V2Rh3Pd (Cmmm) by r²SCAN+SOC → magnetocrystalline anisotropy coefficient 0.26 MJ/m³, MCA energy 0.067 meV per magnetic atom, magnetocrystalline anisotropy field μ₀H_A 3.0 T, κ (magnetic hardness) 2.57, upper limit of the energy product 10 kJ/m³
MnSrGe3 (No. 194) by r²SCAN+SOC → magnetocrystalline anisotropy coefficient 0.15 MJ/m³, MCA energy 0.092 meV per magnetic atom, magnetocrystalline anisotropy field μ₀H_A 1.2 T, κ (magnetic hardness) 1.41, upper limit of the energy product 19 kJ/m³
Sn2Mn (No. 70) by r²SCAN+SOC → magnetocrystalline anisotropy coefficient 0.50 MJ/m³, MCA energy 0.20 meV per magnetic atom
GdYCBr2 (P3m1) by r²SCAN+SOC → magnetocrystalline anisotropy coefficient -0.47 MJ/m³, MCA energy -0.35 meV per magnetic atom